{"compound": "CsBiS2", "space_group": "#160", "system": "lattice fixed to that of RbBiS2", "method": "WC", "calculated energy gap [eV]": 0.99, "observed": "unstrained CsBiS2 (γ): band gap = 1.1 eV"}
{"compound": "LaTaO4", "space_group": "Cmc21", "method": "HSE06", "calculated energy gap [eV]": 4.92}
{"compound": "AuAlS2", "space_group": "P42/m", "method": "HSE06", "calculated energy gap [eV]": 4.51}
{"compound": "Sc2In2P3F3", "space_group": "C2", "system": "-3% uniaxial strain along [010]", "method": "evGW0@r²SCAN", "calculated energy gap [eV]": 1.40}
{"compound": "YSc2Ga2N5", "space_group": "#139", "method": "HSE06", "calculated energy gap [eV]": 1.27}
{"compound": "CH4N2Se", "space_group": "#26", "system": "lattice fixed to that of CH4N2S", "method": "r²SCAN+D3(BJ)", "remark": "doubtful: a control may not isolate what it is meant to, or may not be quite as described", "calculated energy gap [eV]": 3.11}
{"compound": "Zr3Sn", "space_group": "#82", "method": "r²SCAN", "calculated energy gap [eV]": 0.00, "observed": "Zr3Sn (A15, Pm-3n): band gap = 0 eV (a metal, no gap)"}
{"compound": "TlKIn2O2", "space_group": "#8", "system": "lattice fixed to that of CsKIn2O2", "method": "r²SCAN", "calculated energy gap [eV]": 0.21}